Compound & Space group & Method & Volume-normalized absorption cross section of a small nanosphere in water (400–700 nm) [μm²/μm³] & Volume-normalized absorption cross section of a small nanosphere in water (700–1350 nm) [μm²/μm³] \\
\hline
orthorhombic GaMg₆Zn₅ & Cmmm & r²SCAN & 9.1 & 0.82 \\
rhombohedral BiS₂Ti & R3̄m & r²SCAN & 24 & 8.9 \\
tetragonal La₄Sb₃Te & I4/mmm & r2SCAN+rVV10 & 11 & 3.2 \\
orthorhombic AlIr₃Ti₂ & Cmmm & r²SCAN & 8.6 & 6.3 \\
rhombohedral Au₂Ca₃ & R3̄ & r²SCAN & 55 & 5.2 \\
trigonal C₂Ga₂TaV₃ & P3m1 & r²SCAN & 11 & 5.5 \\
NiGaGe & F-43m & r²SCAN & 11 & 7.4 \\
orthorhombic Al₃Ca₄Ge & Pmm2 & r²SCAN & 23 & 7.3 \\